Q: What does r2SCAN+U give for La$_{2}$NiMnO$_{6}$ (lanthanum nickel manganite) [C2/m] (remark: has imaginary modes)?
A: The most imaginary phonon frequency is -46 cm-1, the highest phonon frequency is 687 cm-1 and the highest longitudinal phonon frequency at gamma is 668 cm-1.

Q: What does r2SCAN give for ZnSiO$_{3}$ (zinc metasilicate) [Ibam] (remark: has imaginary modes)?
A: The most imaginary phonon frequency is -19 cm-1, the highest phonon frequency is 1142 cm-1 and the highest longitudinal phonon frequency at gamma is 1142 cm-1.

Q: What does r2SCAN+U give for double perovskite Sr$_{2}$CrTaO$_{6}$ (remark: has imaginary modes)?
A: The most imaginary phonon frequency is -92 cm-1 and the highest phonon frequency is 869 cm-1.

Q: What does r2SCAN+U give for Ca1 O5 Sn1 V1 [C2/c] (remark: has imaginary modes)?
A: The most imaginary phonon frequency is -51 cm-1, the highest phonon frequency is 840 cm-1 and the highest longitudinal phonon frequency at gamma is 828 cm-1.

Task: estimate the r2SCAN result for Ba1 La1 O4 Sc1 [I4mm] (remark: has imaginary modes).
Answer: most imaginary phonon frequency -141 cm-1, highest phonon frequency 750 cm-1 and highest longitudinal phonon frequency at gamma 670 cm-1

Q: What does r2SCAN+U give for double perovskite Sr2NiTeO6 [C2/m] (remark: has imaginary modes)?
A: The most imaginary phonon frequency is -37 cm-1 and the highest phonon frequency is 762 cm-1.

Q: What does r2SCAN+U give for La2 Mn1 O7 Sb1 [Imma] (remark: has imaginary modes)?
A: The most imaginary phonon frequency is -159 cm-1.

Task: estimate the r2SCAN+U result for CaFeF6 [P-1] (remark: has imaginary modes).
Answer: most imaginary phonon frequency -45 cm-1, highest phonon frequency 723 cm-1 and highest longitudinal phonon frequency at gamma 723 cm-1